First-principles data

[PET-OMat-S (machine-learned potential)] RuCuPtAl (space group F-43m, no. 216): stiffness matrix element C11 = 144.9 GPa, stiffness matrix element C12 = 198.8 GPa, stiffness matrix element C44 = 42.78 GPa
[PET-OMat-S (machine-learned potential)] Hg7Al (space group Fm-3m, no. 225): stiffness matrix element C11 = 19.30 GPa, stiffness matrix element C12 = 28.93 GPa, stiffness matrix element C44 = -0.04 GPa
[SevenNet-l3i5 (machine-learned potential)] In2SiO (space group I-42d, no. 122): stiffness matrix element C11 = 39.52 GPa, stiffness matrix element C12 = 45.97 GPa, stiffness matrix element C13 = 37.00 GPa, stiffness matrix element C33 = 71.51 GPa, stiffness matrix element C44 = 13.07 GPa
[PET-OMat-S (machine-learned potential)] CaPt2ZnSi (space group P4/nmm, no. 129): stiffness matrix element C11 = 134.4 GPa, stiffness matrix element C12 = 68.20 GPa, stiffness matrix element C13 = 109.7 GPa, stiffness matrix element C33 = 155.6 GPa, stiffness matrix element C44 = 37.45 GPa
[PET-OMAD-S (machine-learned potential)] SrMoS4 (space group I4_1/amd, no. 141): stiffness matrix element C11 = 50.80 GPa, stiffness matrix element C12 = 10.55 GPa, stiffness matrix element C13 = 18.14 GPa, stiffness matrix element C33 = 82.69 GPa, stiffness matrix element C44 = 8.19 GPa
[DFT-LDA] RbAgSiH6 (space group P312, no. 149) (remark: doubtful: the cell is unstable against strain in DFT): stiffness matrix element C11 = 49.35 GPa, stiffness matrix element C12 = 50.17 GPa, stiffness matrix element C13 = 20.12 GPa, stiffness matrix element C33 = 39.84 GPa, stiffness matrix element C44 = 3.65 GPa
[r2SCAN meta-GGA] Cu3NO3Se (space group R3c): stiffness matrix element C11 = 63.22 GPa, stiffness matrix element C12 = 29.04 GPa, stiffness matrix element C13 = 29.28 GPa, stiffness matrix element C33 = 45.44 GPa, stiffness matrix element C44 = 5.54 GPa
[r2SCAN meta-GGA] Ta8In (space group I4/mmm, no. 139) (remark: doubtful: the cell is unstable against strain in DFT): stiffness matrix element C11 = 185.6 GPa, stiffness matrix element C12 = 221.3 GPa, stiffness matrix element C13 = 149.7 GPa, stiffness matrix element C33 = 260.4 GPa, stiffness matrix element C44 = 89.03 GPa